Computed values

B1 BeSe; PET-OMat-S (machine-learned potential); V/N 14.9 Å³/atom